Simulation summary

According to r²SCAN+rVV10 shifted to the HSE06 gap, Cu3SeI in P1, no. 1 has a refractive index n (λ → ∞) of 2.83, an optical permittivity ε_opt of 7.99, a real part of the complex refractive index at 589 nm of 3.07, a static electronic birefringence of 0.247, a birefringence Δn at 589 nm of 0.535 and an absorption threshold for vertical transitions at α = 1 μm⁻¹ of 1.31 eV. According to DFT (r2SCAN), Ag2SF in Imma has an enthalpy of formation of -0.7 eV atom⁻¹. According to hybrid DFT (HSE06), Sm3Fe5O12 in Ia-3d, no. 230 (remark: 4f levels left out) has a computed energy band gap of 3.2 eV. According to DFT (r2SCAN), BaFe2Si2 in I4/mmm has a Ba 5p orbital occupancy per atom of 6.0, a barycentre of the filled part of the Ba 5p band referenced to the Fermi energy of -13.45 eV, a Fe 3d orbital occupancy per atom of 6.9, a barycentre of the filled part of the Fe 3d band referenced to the Fermi energy of -2.41 eV, a Si 3p orbital occupancy per atom of 3.4 and a barycentre of the filled part of the Si 3p band referenced to the Fermi energy of -2.72 eV. According to DFT (r2SCAN), NiRh2Pt6 in C2/m, no. 12 has a volume dependence of the magnetic moment, ∂ln m/∂ln V of 2.94 and a B of 247 GPa. At the DFT (r2SCAN) level, Cu2CdGeTe2S2 in C2, no. 5 shows a principal EFG component Vzz at the Cu site of -2.38 ×10²¹ V/m², an EFG asymmetry (Cu) of 0.52, a magnitude of CQ(Cu) of 12.7 MHz, a highest pure quadrupole resonance frequency of copper of 6.61 MHz, a principal EFG component Vzz at the Cd site of 3.37 ×10²¹ V/m² and an EFG asymmetry (Cd) of 0.32. According to r²SCAN+rVV10, TlHCl2 in I4/mcm, no. 140 has a principal EFG component Vzz at the Tl site of 1.13 ×10²¹ V/m², an EFG asymmetry (Tl) of 0.00, a principal EFG component Vzz at the H site of 0.57 ×10²¹ V/m², an EFG asymmetry (H) of 0.03, a magnitude of CQ(H) of 0.040 MHz and a highest pure quadrupole resonance frequency of hydrogen of 0.030 MHz. At the DFT (r2SCAN) level, WPd9Zn2 in P4/mmm shows a W 5d orbital occupancy per atom of 4.7, a barycentre of the filled part of the W 5d band referenced to the Fermi energy of -3.52 eV, a Pd 4d orbital occupancy per atom of 9.3, a barycentre of the filled part of the Pd 4d band referenced to the Fermi energy of -2.90 eV, a Zn 3d orbital occupancy per atom of 10 and a barycentre of the filled part of the Zn 3d band referenced to the Fermi energy of -6.87 eV. According to DFT (r2SCAN), LaPdAg2 in Cmcm, no. 63 has a bulk resistivity times mean free path along the axis where the product is largest of 42.7 ×10⁻¹⁶ Ω m². According to r²SCAN+rVV10, C6H4BrHgNO2 in C2/c, no. 15 has an enthalpy of formation of -0.3 eV atom⁻¹. At the DFT (r2SCAN) level, ZnIn2Ga in R3m, no. 160 shows a bulk resistivity times mean free path along the axis where the product is largest of 10.1 ×10⁻¹⁶ Ω m². According to DFT (r2SCAN), MoCrB in Pnma, no. 62 has a R(450 nm) of 52 %, a R(550 nm) of 54 %, a R(633 nm) of 54 % and a R(650 nm) of 55 %. At the DFT (r2SCAN) level, In2Mo15Se19 in R-3c, no. 167 shows an unscreened Drude plasma energy of 0.94 eV, a lowest bare plasma energy over all polarisations of 0.33 eV, a lowest plasmon energy of 21.01 eV, a solar absorptivity of the opaque material of 62 %, a T_vis of a 10 nm film of 33 % and a hyperbolic bandwidth of 0.00 eV. According to DFT (r2SCAN), K2FeP2S6 in P21/c, no. 14 has a hydrostatic pressure coefficient of the energy gap of -7.8 meV/GPa, a computed band gap volume deformation potential of 0.11 eV, a computed derivative of the smallest direct gap with respect to ln V of 0.08 eV, a volume dependence of the magnetic moment, ∂ln m/∂ln V of 0.00 and a B of 14.7 GPa. At the DFT (r2SCAN) level, Hf2Pt9Ga in P4/mmm shows a partial DOS of Hf 5d states at EF per eV and Hf atom of 0.070, a partial DOS of Pt 5d states at EF per eV and Pt atom of 0.40, a partial DOS of Ga 4s states at EF per eV and Ga atom of 0.009 and a partial DOS of Ga 4p states at EF per eV and Ga atom of 0.071. At the DFT (r2SCAN) level, Sr4AgAu3 in Pmm2, no. 25 shows an average net Bader charge per Sr atom of 1.34 e, an average net Bader charge per Ag atom of -1.12 e and an average net Bader charge per Au atom of -1.41 e.